Simulation summary

K2NiF4-type K2FeF4 / r²SCAN+U and HSE06 / frequency of the most intense IR-active phonon 425 cm^-1 / integrated molar absorption coefficient of the strongest IR band 364 km/mol / infrared intensity sum 1292 km/mol / maximum polar LO phonon wavenumber 484 cm^-1
MgHg2Se3 (space group Imm2) / HSE06 + SOC / intrinsic Seebeck coefficient along the a axis at 600 K -480 uV/K / intrinsic Seebeck coefficient along the a axis at 900 K -315 uV/K / thermoelectric power of the undoped crystal parallel to the b axis at 600 K -653 uV/K / thermoelectric power of the undoped crystal parallel to the b axis at 900 K -427 uV/K / undoped c-axis Seebeck coefficient at 600 K -594 uV/K / undoped c-axis Seebeck coefficient at 900 K -389 uV/K
Ba2Ga2SiO7 (space group P21) / DFT-r2SCAN / elastic stiffness constant C11 141 GPa / elastic stiffness constant C12 63.6 GPa / elastic stiffness constant C13 62.3 GPa / elastic stiffness constant C22 163 GPa / elastic stiffness constant C23 73.5 GPa / elastic stiffness constant C33 161 GPa
C8H8Cl2CoN4 (space group I4122) / r²SCAN+rVV10 / F_vib(50 K) 192 meV/atom / F_vib(100 K) 190 meV/atom / F_vib(200 K) 184 meV/atom / F_vib(298 K) 173 meV/atom / F_vib(600 K) 120 meV/atom / F_vib(1000 K) 10 meV/atom
BiGa2O2(AsO4) (space group C2/c), holes / HSE06 + SOC / absolute Seebeck coefficient S(T = 300 K) at doping level N = 1e+18 cm⁻³ 701 uV/K / absolute Seebeck coefficient S(T = 300 K) at doping level N = 1e+19 cm⁻³ 503 uV/K / absolute Seebeck coefficient S(T = 300 K) at doping level N = 1e+20 cm⁻³ 306 uV/K / absolute Seebeck coefficient S(T = 300 K) at doping level N = 1e+21 cm⁻³ 122 uV/K
Pb(AsF6)F (space group P-1) / r²SCAN+rVV10 / formation energy from the elements -2.49 eV per atom
Mg4AuIn2 (space group I4/mmm) / DFT-r2SCAN / plasma frequency along the a axis 7.5 eV / c-axis plasma frequency 5.5 eV
Si2Se3S (space group Cm), CB electrons / r²SCAN + SOC / max. power factor/τ (T = 300 K) 4.8 ×10¹⁰ W/(m K² s) / max. power factor/τ (T = 600 K) 13 ×10¹⁰ W/(m K² s) / max. power factor/τ (T = 900 K) 25 ×10¹⁰ W/(m K² s)
CaCuP (space group P63/mmc) / DFT-r2SCAN / average self-force constant of Ca 79 N/m / average self-force constant of Cu 99 N/m / average self-force constant of P 132 N/m
Y2VO4(PO4) (space group I-4m2), CB electrons / r²SCAN + SOC / absolute Seebeck coefficient S(T = 600 K) at doping level N = 1e+18 cm⁻³ -668 uV/K / absolute Seebeck coefficient S(T = 600 K) at doping level N = 1e+19 cm⁻³ -470 uV/K / absolute Seebeck coefficient S(T = 600 K) at doping level N = 1e+20 cm⁻³ -276 uV/K / absolute Seebeck coefficient S(T = 600 K) at doping level N = 1e+21 cm⁻³ -105 uV/K
AgCuF3 (space group P-1) / r²SCAN and HSE06 / frequency of the most intense IR-active phonon 480 cm^-1 / integrated molar absorption coefficient of the strongest IR band 147 km/mol / infrared intensity sum 972 km/mol / maximum polar LO phonon wavenumber 551 cm^-1
Cd2Sn2As3P (space group C2) / HSE06 + SOC / thermoelectric power of the undoped crystal along its lowest-resistivity direction at room temperature -556 uV/K / thermoelectric power of the undoped crystal along its lowest-resistivity direction at 600 K -311 uV/K / thermoelectric power of the undoped crystal along its lowest-resistivity direction at 900 K -201 uV/K / undoped Seebeck coefficient along the second-best conducting direction at room temperature -700 uV/K / undoped Seebeck coefficient along the second-best conducting direction at 600 K -343 uV/K / undoped Seebeck coefficient along the second-best conducting direction at 900 K -220 uV/K
Mn2PtSe6 (space group C2/m), at a temperature of 600 K / r²SCAN+rVV10 / frequency at which the normalised accumulated lattice thermal conductivity for 100 nm crystallites reaches 50% 61 cm^-1 / frequency at which the normalised accumulated lattice thermal conductivity for 100 nm crystallites reaches 90% 110 cm^-1
Mn3TeO8 (space group P1) / r²SCAN+U and HSE06 / largest squared electromechanical coupling factor for thickness-shear vibration 2.5 % / thin-film piezo coefficient e31f (max.) 0.80 C/m2 / max. energy harvesting FoM 5.3 GPa
Rb2Sr(SeO4)2 (space group R-3m) / DFT-HSE06 / electronic dielectric constant 2.61 / refractive index n 1.62 / birefringence 0.019 / normal-incidence reflectivity from ε_∞ 0.055 / electronic contribution to the polarizability 17.6 Å³ per formula unit
MgHgTe2 (space group Pmn21) / DFT-HSE06 / electronic dielectric constant 7.34 / refractive index n 2.71 / birefringence 0.092 / normal-incidence reflectivity from ε_∞ 0.212 / electronic contribution to the polarizability 22.1 Å³ per formula unit